Simulation summary

WSSe (Pnma), sheet, 3 layers
functional: DFT (LDA)
IP: 5.2 eV

AcBr2I(110) (Cmcm), 8.9 Å film
functional: DFT-HSE06
IP: 6.6 eV

Bi2MgSr2(110) (Cmc21), 18.8 Å film
functional: HISS
IP: 3.3 eV

Mg2SrH6(10-11) (P-31m), 10.0 Å film
functional: TASK
IP: 5.6 eV

CdZn2Se2Te (P3m1), (11-20) surface, 6.3 Å film
functional: HISS+SOC
IP: 6.3 eV

TiZrHf2Se8 (P2), 2D form, 2 layers
functional: r2SCAN+D3(BJ)
IP: 5.8 eV

lead titanate(010) (C2/m), 3.8 Å film
functional: DFT-r2SCAN
IP: 5.8 eV
measured: PbTiO3 (P4mm): ionisation energy 6.9 eV (valence band maximum relative to vacuum)

CrCdTlCl6(11-20) (P312), 9.7 Å film
functional: DFT-HSE06
IP: 8.0 eV